Computed values

formula; space group; system; theory; optical absorption threshold at 10 per micron [eV]; reflectivity R(λ = 589 nm) [%]; index of refraction at 589 nm; optical extinction coefficient at a wavelength of 589 nm; index of refraction at 193 nm; optical extinction coefficient at a wavelength of 193 nm
ordered K2Na0.5Li0.5BP2; No. 8; under 1 GPa; PBEsol; 2.288; 28.23; 3.262; 0.133; 1.713; 1.621